Calculated properties

Within r2SCAN, InRuCoTa (F4̄3m) is found to have a plasma frequency of 2.87 eV, a rms Fermi velocity of 3.57 ×10⁵ m/s and a resistivity times mean free path of 23.4 ×10⁻¹⁶ Ω m².
Sn₂IrSr (P2₁/m) was studied in r2SCAN, where its plasma frequency equals 4.30 eV, its rms Fermi velocity equals 6.18 ×10⁵ m/s, its resistivity times mean free path equals 17.0 ×10⁻¹⁶ Ω m², its lowest plasma frequency equals 3.26 eV, its highest plasma frequency equals 5.00 eV and its resistivity times mean free path along best axis equals 12.5 ×10⁻¹⁶ Ω m².
Mn₂ZrGeC (Cmcm) was studied in r2SCAN, where its plasma frequency equals 2.27 eV, its rms Fermi velocity equals 2.57 ×10⁵ m/s, its resistivity times mean free path equals 26.4 ×10⁻¹⁶ Ω m², its lowest plasma frequency equals 2.14 eV, its highest plasma frequency equals 2.34 eV and its resistivity times mean free path along best axis equals 23.3 ×10⁻¹⁶ Ω m².
Within r2SCAN, MnZr₆S₂ (P6̄2m) is found to have a plasma frequency of 2.40 eV, a rms Fermi velocity of 2.41 ×10⁵ m/s, a resistivity times mean free path of 23.2 ×10⁻¹⁶ Ω m², a lowest plasma frequency of 1.69 eV, a highest plasma frequency of 3.39 eV and a resistivity times mean free path along best axis of 13.1 ×10⁻¹⁶ Ω m².